{"formula": "reaction RhCl(CO)2* → Rh(CO)2* + Cl* on Si-terminated MnP-type RhSi(011) (axes b < a < c) precovered with 3.8 N(CH3)2 per nm²", "case": "periodic surface cell of 1.58 square nanometres", "xc": "harmonic transition-state theory on optB88-vdW//rev-vdW-DF2", "remark": "the same calculation in rev-vdW-DF2 missed its lab check on clean surfaces' barriers; the saddle has no imaginary mode on a rigid slab; may be too fast, as any rise to the separated fragments isn't counted", "log10(k_1/s⁻¹), forward step, T = 200 °C": 10.2, "log10(k_1/s⁻¹), forward step, T = 300 °C": 10.7, "log10(k_1/s⁻¹), forward step, T = 400 °C": 11.1, "log₁₀ of the reaction probability per gas-surface collision at 300 °C, without blocking by the layer": 0.0}
{"formula": "polar orthorhombic (Pca21) HfO2 with La on 3.12% of the cation sites and V on 3.12% of the cation sites", "case": "stress-free, one quasi-random Hf30LaVO64 cell, uniform polarization reversal with the polar and spacer layers swapping roles", "xc": "LDA", "remark": "the same calculation in r2SCAN+rVV10 missed its lab check; another path to the same state is lower; real films switch at far lower fields", "forward-switching intrinsic E_c, from the steepest gradient of the energy–polarization path [MV/cm]": 17.1, "backward-switching intrinsic E_c, from the steepest gradient of the energy–polarization path [MV/cm]": 18.3}
{"formula": "HfSiO4 (hafnium silicate)", "sg": "I41/amd, no. 141", "case": "F on the O site next to La on the Hf site, ground-state configuration in each charge state", "xc": "DD-r2SCAN", "remark": "not checked against measurements", "defect relaxation volume for q = 0 [Å³]": 17.3, "formation energy sensitivity to equibiaxial tensile strain in the (001) plane for the defect with charge 0, ∂E_form/∂ε [meV/%]": -344, "lowest slope of formation energy vs. tensile strain among defect orientations, uniaxial stress along [100], charge 0 [meV/%]": -176, "strain derivative of the defect formation energy for uniaxial stress along [100] (tensile strain positive), charge state 0, maximum over defect orientations [meV/%]": -150}
{"formula": "bare Al(111)", "case": "F atom (bonded to Mo; F-Mo 1.85 Å) of intact adsorbed MoF6, coverage 0.91 per nm²", "xc": "r2SCAN ΔSCF on r2SCAN+rVV10 geometries", "remark": "its lab check passed, but had no case like this; at best metastable, as a reacted form is lower", "F 1s binding energy (referenced to the Fermi level, calibrated to one measured line) [eV]": 683.80}
{"formula": "reaction Ni(dmap)2* → Ni(dmap)* + dmap* on Ni/Si-terminated NiSi(111) precovered with 7.8 Ni per nm²", "case": "1.54 nm² cell, dmap: 1-dimethylamino-2-propoxide", "xc": "harmonic transition-state theory on rev-vdW-DF2", "remark": "this method missed its lab check on clean surfaces' barriers; the barrier may be too high, as the path starts above the reactants' lowest state; DFT didn't follow the whole path; may be too fast, as any rise to the separated fragments isn't counted", "log10(k_1/s⁻¹), forward step, T = 200 °C": 9.1, "log10(k_1/s⁻¹), forward step, T = 300 °C": 9.7, "log10(k_1/s⁻¹), forward step, T = 400 °C": 10.2, "base-10 logarithm of the reactive sticking coefficient at 300 °C": 0.0}
{"formula": "bare Ir(111)", "case": "ordered monolayer of the thiol C10H5F17S (R-SH → RS* + ½ H2, R = 1H,1H,2H,2H-perfluorodecyl), 3.14 molecules per nm², 2 per cell", "xc": "optB88-vdW on rev-vdW-DF2 geometries", "remark": "this kind of calculation missed its lab check; such changes were mostly too negative; noisy by about 0.05 eV", "work function change upon coating [eV]": -0.44}
{"formula": "bare a-Al2O3", "case": "surface Al atom (bonded to 3 O, and to C of the adsorbate; 0.2 Å below the adsorbate-free surface's top heavy atom) beside reacted GaMe3 (split into C2H6Ga (on O) and CH3 (on Al)), coverage 0.90 × 10¹⁴ cm⁻²", "xc": "r2SCAN on r2SCAN+rVV10 geometries", "remark": "one small patch, and a learned potential made the glass; other products may be lower", "Bader effective charge of aluminum in the ground state [e]": 2.42, "Bader charge on Al in the core-hole state, including the charge of the hole [e]": 2.75}
{"formula": "reaction Ru(cymene)(tmm)* → Ru(cyclo[C(CH(CH3)2)CHCHC(CH2)CHCH])(tmm)* + H* on Ru(0001) precovered with 5.0 O per nm²", "case": "1.59 nm² cell, cymene: p-cymene, tmm: trimethylenemethane", "xc": "r2SCAN+rVV10//rev-vdW-DF2", "remark": "the same calculation in rev-vdW-DF2 missed its lab check on clean surfaces' barriers; any barrier to entering the layer is left out", "E_TS relative to the gas-phase reactant [eV]": -1.41}
{"formula": "ferroelectric lithium niobate", "case": "Ir on the Li site", "xc": "DD-RSH-CAM", "remark": "a further charge may be stable; the carriers may be the host's own; a charge may not be stable", "most positive stable charge [e]": 6}
{"formula": "CO2 adsorbed on silicon (100)-(2×1) with one NH2 and one H on every dimer, the NH2 groups lined up on the same side of the row", "case": "molecular adsorption, coverage 0.85 nm⁻²", "xc": "HSE06-D3//r2SCAN+rVV10", "remark": "not checked against measurements; at best metastable, as a reacted form is lower in r2SCAN+rVV10", "E_slab+ads − E_slab − E_ads,free [eV]": -0.25}
{"formula": "Cu (copper)", "sg": "Fm-3m, no. 225", "case": "random distribution of S on the Cu sublattice, 2.9 defects per 100 lattice sites", "xc": "LDA on PBEsol geometries", "g(E_F), electronic density of states per atom at the Fermi level [states/(eV atom)]": 0.29}
{"formula": "α-cristobalite SiO2(101) with 4.9 single silanols per nm²", "case": "C atom (in a molecule with no bond to the surface; bonded to 2 H and 2 C; one of 2 alike) of intact adsorbed BuOH, coverage 0.61 per nm²", "xc": "r2SCAN ΔSCF on r2SCAN+rVV10 geometries", "remark": "not checked against measurements", "core-level C 1s binding-energy shift (relative to C bonded to 2 H and 2 C in gaseous BuOH, a mean over 2 such atoms) [eV]": -0.17, "initial-state part of the C 1s shift (relative to C bonded to 2 H and 2 C in gaseous BuOH, a mean over 2 such atoms) [eV]": 0.54, "final-state (screening) part of the C 1s shift (relative to C bonded to 2 H and 2 C in gaseous BuOH, a mean over 2 such atoms) [eV]": -0.71}
{"formula": "4-atom zinc nucleus on the clean InP(110) surface", "case": "lowest-lying isomer found, unreacted with the support", "xc": "HSE06+D3(BJ)//r2SCAN+rVV10", "remark": "the same calculation in r2SCAN+rVV10 missed its lab check; the flat form isn't level", "mean adsorption energy per atom relative to free atoms (positive = exothermic) [eV]": 1.02, "fragmentation energy into adsorbed clusters of 2 and 2 atoms [eV]": 0.19}
{"formula": "shorted capacitor of polar (Pca21) Hf0.5Zr0.5O2 (001) on Ti-ended TiN(111) and under W(110)", "case": "8 cation planes thick, ordered alloy, rock-salt TiN and bcc W strained to fit the film, abrupt single-domain model, polarization counted from cubic fluorite, polarized away from the top interface", "xc": "TASK on r2SCAN+rVV10 geometries", "remark": "not checked against measurements; the film became distorted at an interface", "out-of-plane E-field in the film (negative if depolarizing) [MV/cm]": -6.6}
{"formula": "the gas-phase protolysis RuOF4 + HI → RuOF3I + HF", "xc": "transition-state theory with Eckart tunneling on PW6B95-D3(BJ)//ωB97X-D3(BJ)", "remark": "the same calculation in ωB97M-V missed its lab check on rates; part of the path wasn't followed, so the barrier may be higher", "log10 k_HPL at 100 °C (k in cm³/molecule/s)": -18.9, "log10 k_HPL at 200 °C (k in cm³/molecule/s)": -17.6, "log10 k_HPL at 300 °C (k in cm³/molecule/s)": -16.7, "log10 k_HPL at 400 °C (k in cm³/molecule/s)": -16.1}
{"formula": "amorphous oxide of In and Ga in the atomic ratio 1:5", "case": "O atom (bonded to 1 In and 2 Ga; 2.94 Å from the defect) at interstitial H (charge +1; as a hydroxyl; nearest metals Ga at 2.3 Å, Ga at 2.5 Å, In at 2.5 Å, Ga at 2.6 Å and Ga at 3.0 Å)", "xc": "r2SCAN", "remark": "such values missed their lab check; a learned potential made the glass", "C_Q(¹⁷O) [MHz]": 6.37, "quadrupolar asymmetry parameter η_Q": 0.28}
{"formula": "polar Pca2₁ HfO2 containing La on 6.25% of cation sites together with compensating O-site vacancies on 1.56% of O sites", "case": "0% biaxially strained (001) film, disorder represented by a single Hf30La2O63 SQS, concerted polarization flip along the tetragonal pathway", "xc": "r2SCAN+rVV10", "remark": "the tetragonal structure is distorted", "saddle-point volume per cation site [Å³]": 33.91, "calculated energy band gap (at the transition state) [eV]": 4.1}
{"formula": "zinc-blende gallium phosphide", "case": "vanadium on the Ga site, ground-state configuration in each charge state", "xc": "r2SCAN", "remark": "not checked against measurements", "lowest principal value of the force dipole tensor at defect charge q = -1, Fermi level at the top of the valence band (positive when it dilates the crystal) [eV]": 0.2, "middle eigenvalue of the elastic dipole tensor, charge state -1, E_F at the valence band maximum (positive for lattice expansion) [eV]": 0.2, "largest principal elastic dipole component, q = -1, Fermi level referenced to and set at the VBM (positive sign for lattice dilation) [eV]": 4.1}
{"formula": "HfCp(NMe2)3 adsorbed on hydroxylated β-Ga2O3(010), with 5.8 terminal OH and 5.8 bridging OH per nm²", "case": "coverage 0.73 per nm², reacted: HfC11H25N3 (with H2 from the surface, on O)", "xc": "ωB97M-V//r2SCAN+rVV10", "remark": "not checked against measurements; other products may be lower", "ΔE_ads, reactive, from the gas phase (exothermic < 0) [eV]": -2.73}
{"formula": "HCl* → Cl* + H* on Si-terminated NiSi2(111) with 10.4 Si/nm² preadsorbed", "case": "periodic surface cell of 1.15 square nanometres", "xc": "r2SCAN+rVV10//rev-vdW-DF2", "remark": "not checked against measurements", "reaction energy with each species adsorbed separately [eV]": -1.84}
{"formula": "wurtzite zinc oxide", "sg": "P63mc, no. 186", "case": "Ag on the Zn site next to Al on the Zn site, charge +1, C1 symmetry, local vibrational mode: the 2nd highest of 8, mainly a stretch of O-Al", "xc": "PBEsol at r2SCAN's lattice", "remark": "its lab check passed, but had no case like this", "harmonic wavenumber ν̃ [1/cm]": 666}
{"formula": "zinc-blende gallium arsenide", "sg": "F-43m, no. 216", "case": "Ir on the Ga site, total magnetization (μB): 1 for q = +1, 2 for q = 0", "xc": "HSE06 + one-dimensional multiphonon theory", "remark": "the spin is unsure; from an extrapolated curve; other routes probably dominate; such values missed their lab check badly, and real capture can be far faster", "direct nonradiative multiphonon hole capture cross section at T = 300 K, initial charge state 0 [cm²]": 1.3e-17, "direct nonradiative multiphonon hole capture cross section at T = 150 K, initial charge state 0 [cm²]": 2.1e-19, "direct nonradiative multiphonon hole capture cross section at T = 450 K, initial charge state 0 [cm²]": 1e-16, "direct multiphonon hole capture coefficient at 300 K for the defect in charge state 0 [cm³/s]": 1.9e-10, "apparent activation energy E_σ for hole capture at charge 0, from the cross-section near 300 K [eV]": 0.15}
{"formula": "unsupported 6-cation-layer Hf0.5Zr0.5O2 (001) slab cleaved from the monoclinic P21/c phase", "case": "Hf/Zr alternating planes, 2×1 cell, bare surfaces, 1 Zn_Hf and 1 V_O per 53 Å² cell, dopants in the subsurface cation layer of the face whose vacuum level was lower before doping", "xc": "r2SCAN on r2SCAN+rVV10 geometries", "remark": "not checked against measurements", "Zn solution energy with wurtzite ZnO as source and monoclinic HfO2 as sink [eV per Zn]": 0.964, "change with doping in E_vac(high) − E_vac(low), with high and low denoting the faces as ranked before doping [eV]": -0.51}
{"formula": "GaAlAs2 in the P-4m2 structure with 3.12% substitution of Ga by Be (3.4×10²⁰ cm⁻³)", "case": "ordered alloy, periodically repeated neutral dopants, lattice constants fixed at the undoped r2SCAN values, no SOC", "xc": "r2SCAN", "remark": "the same calculation in HSE06 missed its lab check", "doping-induced increase in optical bandgap [eV]": 0.168, "hole optical mass [m_0]": 0.473, "unscreened plasma energy ħω_p [eV]": 0.998}
{"formula": "4H-SiC", "sg": "P63mc", "case": "S on C's site next to a vacancy of C, on the hexagonal site of C and the quasi-cubic site of C, net spin 0 μB at charge +2 and 1 μB at charge +1", "xc": "HISS", "remark": "this method missed its lab check", "(+/2+) level relative to the valence band maximum [eV]": 1.82, "(+/2+) level's depth below the conduction band minimum [eV]": 1.86}
{"formula": "Al7BN8", "sg": "Cm", "case": "interstitial Au, an ordered alloy, with the pure elements as reservoirs", "xc": "r2SCAN with HSE06 band edges", "remark": "a lower state may be missing; not checked against measurements", "formation energy with the Fermi level at midgap [eV]": 4.68, "favoured charge state with the Fermi energy at the middle of the band gap [e]": 1}
{"formula": "thermal ALD Pt on Pt(111), pulse sequence Pt(CH2CHCH2)2 → O2 → NH3", "case": "doses: 10 Pa for 2 s then 100 Pa for 10 s then 100 Pa for 10 s, with 5 s purges", "xc": "a mean-field microkinetic model on rev-vdW-DF2 (worse than guessing on published processes)", "remark": "this model missed its lab check; the precursor already loosens a ligand as it lands; the model has no sink for the precursor's carbon, so any that stays limits growth; no sign that the precursor is stable; the precursor may go on decomposing, so the real window may end far lower; the film may be impure; near this end, growth that counts as self-limited may still rise with the dose", "T_max of the ALD window (temperature scan from 50 to 400 °C) [°C]": 325}
{"formula": "excess oxygen atom in a-W50Si20N30", "case": "averaged over cells, tunneling neglected", "xc": "PBEsol + harmonic transition-state theory on rescaled r2SCAN geometries and vibrations", "remark": "not checked against measurements; an unconverged hop may be higher; for H in metallic glasses such barriers are mostly above the measured ones; a learned potential made the glass; may be off by several orders of magnitude", "log₁₀ D (D in m²/s) at 25 °C": -49.8, "log₁₀ D (D in m²/s) at 100 °C": -41.1, "log₁₀ D (D in m²/s) at 400 °C": -25.7}
{"formula": "amorphous Ga-Zn oxide (Ga:Zn = 1:1)", "case": "O atom (bonded to 3 Ga; 3.62 Å from the defect) at an O vacancy (charge +2; the missing O was bonded to 3 Ga; nearest metals Ga at 1.8 Å, Ga at 1.8 Å, Ga at 2.3 Å, Zn at 3.3 Å and Zn at 3.4 Å)", "xc": "HSE06 on r2SCAN geometries", "remark": "such values missed their lab check; a learned potential made the glass; includes a lasting rearrangement of the glass", "C_Q(¹⁷O) [MHz]": 6.06}
{"formula": "gaseous GaMeF2", "case": "name: difluoro(methyl)gallium", "xc": "binary-encounter-Bethe (BEB) theory on G0W0 levels//ωB97X-D3(BJ)", "remark": "not checked against measurements", "total electron-impact ionization cross section at 15 eV [Å²]": 0.226, "total electron-impact ionization cross section at 20 eV [Å²]": 1.73, "total electron-impact ionization cross section at 30 eV [Å²]": 4.20, "total electron-impact ionization cross section at 50 eV [Å²]": 6.77, "total electron-impact ionization cross section at 70 eV [Å²]": 7.73, "total electron-impact ionization cross section at 100 eV [Å²]": 8.06}
{"formula": "gas-phase oxidative addition RhCp + Cl2 → RhCpCl2", "xc": "collision theory for hard spheres 5 Å across", "remark": "not checked against measurements; no saddle was found, and the real rate may be far lower; needs a change of spin, so may be far slower; may be far slower at low pressure", "upper bound on log10(k_∞/cm³ molecule⁻¹ s⁻¹) on the singlet surface at 100 °C": -9.5, "upper bound on log10(k_∞/cm³ molecule⁻¹ s⁻¹) on the singlet surface at 200 °C": -9.5, "upper bound on log10(k_∞/cm³ molecule⁻¹ s⁻¹) on the singlet surface at 300 °C": -9.4, "upper bound on log10(k_∞/cm³ molecule⁻¹ s⁻¹) on the singlet surface at 400 °C": -9.4}
{"formula": "C interstitial in a monoclinic HfO2(010) stack sandwiched between TiN(001) electrodes, with 7.5 more O atoms per nm²", "case": "0.7 Å from the outermost electrode layer at interface 1, areal density 9.4×10¹³ cm⁻²", "xc": "PBEsol", "remark": "one site in one model; another form of the defect shifts it differently; only its sign was checked against measurements", "electron barrier shift (positive for an increase in effective work function) [eV]": 0.02}